First-principles data

When MoSeTe [P6₃mc, #186] is calculated with r2SCAN+rVV10, the distance to the convex hull is 24 meV per atom, the cohesive energy per atom is 4.24 eV atom⁻¹, the density ρ is 7.29 g/cm3 and the heat of formation with spin-orbit effects included is -0.501 eV atom⁻¹. We ran r2SCAN meta-GGA on La₂O₆PdSc [C2/m, #12] and found that its electron mass in a direction 8° away from the perpendicular to the b–c plane is 2.4 m_e, its electron effective mass in a direction tilted 8 degrees from the c axis is 3.0 m_e and its electron effective mass m_e* along the b direction is 3.1 m_e.